Simulation summary

## organosilicate glass (SiCOH) with 25% of the bridging O atoms replaced by CH2 (Si32C16O48H32 supercell), reaction Si-O + H2S → Si-SH + H-O of one molecule with one Si-O bond, transition state of the attack on Si with 3 O and 1 C neighbours, at one 1.63 Å bond chosen for a low-lying TS, the departing O joined to 2 Si at 138° to the bond
r2SCAN+rVV10 results
remark: the glass is a bond-switching model
Bader charge of the attacked Si: 2.96 e
Bader charge of the leaving O: -1.46 e
Bader charge of the molecule's S: -0.60 e
Bader charge of the transferred H: 0.61 e

## amorphous Si4O5N2 network, reaction Si-O + HBr → Si-Br + H-O of one molecule with one Si-O bond, at one 1.64 Å bond picked for a low transition state and for a low product, with the attacked Si bonded to 3 O and 1 N, and the leaving O to 2 Si at an angle of 94° to the bond, before the molecule comes
r2SCAN+rVV10 results
remark: a learned potential made the glass
Bader charge of the attacked Si: 3.21 e
Bader charge of the leaving O: -1.61 e

## a-Si:H supercell of composition H12Si108 (hydrogen atomic fraction 10%), reaction Si-H + HCl → Si-Cl + H2 of one molecule with one Si-H bond, at one 1.49 Å bond picked for a low transition state, with the attacked Si bonded to H at 1.49, Si at 2.40, Si at 2.44 and Si at 2.47 Å, and the leaving H to 1 Si, with the molecule beside it, before it reacts
r2SCAN+rVV10 results
remark: a learned potential made the glass
Bader charge of the attacked Si: 0.60 e
Bader charge of the leaving H: -0.63 e
Bader charge of the molecule's Cl: -0.38 e
Bader charge of the transferred H: 0.33 e

## a-SiC:H with 42 at.% H (modeled as Si40C44H60), reaction Si-H + CH3OH → Si-OCH3 + H2 of one molecule with one Si-H bond, at one 1.49 Å bond picked for a low transition state, with the attacked Si bonded to 1 H and 3 C, and the leaving H to 1 Si, with the molecule beside it, before it reacts
r2SCAN+rVV10 results
remark: the glass is a bond-switching model
Bader charge of the attacked Si: 2.73 e
Bader charge of the leaving H: -0.67 e
Bader charge of the molecule's O: -1.16 e
Bader charge of the transferred H: 0.59 e

## amorphous Hf2Si2O5N2 network, reaction Si-N + HCl → Si-Cl + H-N of one molecule with one Si-N bond, at one 1.75 Å bond picked for a low transition state, with the attacked Si bonded to 2 O and 2 N, and the leaving N to 3 Si at angles of 110° and 120° to the bond, at the transition state
r2SCAN+rVV10 results
remark: a learned potential made the glass; other bonds change too; the attacked bond doesn't fully break; a higher saddle may lie on the way
Bader charge of the attacked Si: 3.15 e
Bader charge of the leaving N: -2.17 e
Bader charge of the molecule's Cl: -0.54 e
Bader charge of the transferred H: 0.43 e

## amorphous Si2N2O network, reaction Si-N + H2S → Si-SH + H-N of one molecule with one Si-N bond, after reaction, 1.73 Å bond chosen as representative, attacked site SiO_1N_3, leaving N bound to 3 Si at 108° and 111° to the reacting bond
r2SCAN+rVV10 results
remark: a learned potential made the glass; the attacked bond doesn't fully break
Bader charge of the attacked Si: 3.07 e
Bader charge of the leaving N: -1.99 e
Bader charge of the molecule's S: -0.60 e
Bader charge of the transferred H: 0.45 e

## amorphous SiOₓ with x = 1.75 (modelled as Si40O70), reaction Si-O + H2 → Si-H + H-O of one molecule with one Si-O bond, at one 1.62 Å bond picked as typical, with the attacked Si bonded to 4 O, and the leaving O to 2 Si at an angle of 125° to the bond, with the molecule beside it, before it reacts
r2SCAN+rVV10 results
remark: the glass is a bond-switching model
Bader charge of the attacked Si: 3.26 e
Bader charge of the leaving O: -1.62 e
Bader charge of the molecule's attacking H: 0.00 e
Bader charge of the transferred H: -0.01 e

## borosilicate glass with an atomic ratio B:Si = 4:15 (modeled as Si30B8O72), reaction Si-O + NH3 → Si-NH2 + H-O of one molecule with one Si-O bond, host alone without the guest molecule, one representative 1.61 Å bond in a 144° Si–O–Si linkage, with 4 O ligands on the Si to be attacked and 2 Si on the leaving O
r2SCAN+rVV10 results
remark: the glass is a bond-switching model
Bader charge of the attacked Si: 3.28 e
Bader charge of the leaving O: -1.63 e

## amorphous La2Si2O7 network, reaction Si-O + HBr → Si-Br + H-O of one molecule with one Si-O bond, host alone without the guest molecule, one representative 1.66 Å bond in a 118° Si–O–Si linkage, with 4 O ligands on the Si to be attacked and 2 Si on the leaving O
r2SCAN+rVV10 results
remark: a learned potential made the glass
Bader charge of the attacked Si: 3.21 e
Bader charge of the leaving O: -1.65 e

## Si27C18O45H54 model of porous organosilicate glass (SiCOH) with two methyls for every three silicon atoms, reaction Si-CH3 + HBr → Si-Br + CH4 of one molecule with one Si-CH3 bond, saddle-point configuration for scission of one 1.84 Å bond selected as typical, 3 O and 1 C on the attacked Si, 3 H and 1 Si on the outgoing C, whose other bonds start at 110°, 111° and 111° to it
r2SCAN+rVV10 results
remark: the glass is a bond-switching model
Bader charge of the attacked Si: 3.16 e
Bader charge of the leaving C: -0.41 e
Bader charge of the molecule's Br: -0.68 e
Bader charge of the transferred H: -0.01 e

## amorphous CaMgSi2O6 network, reaction Si-O + NH3 → Si-NH2 + H-O of one molecule with one Si-O bond, at one 1.62 Å bond picked for a low transition state, with the attacked Si bonded to 4 O, and the leaving O to 1 Si, 2 Mg and 1 Ca at angles of 77°, 96° and 147° to the bond, with the molecule beside it, before it reacts
r2SCAN+rVV10 results
remark: a learned potential made the glass; other bonds change too
Bader charge of the attacked Si: 3.19 e
Bader charge of the leaving O: -1.62 e
Bader charge of the molecule's N: -1.38 e
Bader charge of the transferred H: 0.52 e

## glassy SiO2 of low density, reaction Si-O + HCl → Si-Cl + H-O of one molecule with one Si-O bond, product of attack on a representative 1.62 Å Si–O bond, attacked Si initially coordinated by 4 O, leaving O by 2 Si at 123° to that bond
r2SCAN+rVV10 results
remark: the glass is a bond-switching model
Bader charge of the attacked Si: 3.19 e
Bader charge of the leaving O: -1.49 e
Bader charge of the molecule's Cl: -0.74 e
Bader charge of the transferred H: 0.68 e

## a-SiOC (9 at.% C, H-free, Si42C10O64 supercell), reaction Si-C + HBr → Si-Br + H-C of one molecule with one Si-C bond, at one 1.88 Å bond picked for a low transition state, with the attacked Si bonded to 2 O and 2 C, and the leaving C to 4 Si at angles of 87°, 109° and 139° to the bond, at the transition state
r2SCAN+rVV10 results
remark: the glass is a bond-switching model
Bader charge of the attacked Si: 2.92 e
Bader charge of the leaving C: -2.27 e
Bader charge of the molecule's Br: -0.61 e
Bader charge of the transferred H: 0.10 e

## amorphous ZrSiO4 network, reaction Si-O + NH3 → Si-NH2 + H-O of one molecule with one Si-O bond, clean amorphous host at a representative Si–O bond (1.68 Å), attacked Si environment 4 O, leaving O environment 2 Si + 1 Zr at 87° and 123° to the bond
r2SCAN+rVV10 results
remark: a learned potential made the glass
Bader charge of the attacked Si: 3.24 e
Bader charge of the leaving O: -1.64 e

## Si30C10O55H30 model of organosilicate glass (SiCOH) with a methyl-to-silicon ratio of 1:3, reaction Si-CH3 + H2S → Si-SH + CH4 of one molecule with one Si-CH3 bond, precursor complex at one representative site, r(Si–C) = 1.84 Å, first shell of attacked Si: 3 O + 1 C, of leaving C: 3 H + 1 Si, at 107°, 113° and 114° from the C–Si bond
r2SCAN+rVV10 results
remark: the glass is a bond-switching model
Bader charge of the attacked Si: 3.15 e
Bader charge of the leaving C: -0.77 e
Bader charge of the molecule's S: 0.05 e
Bader charge of the transferred H: -0.04 e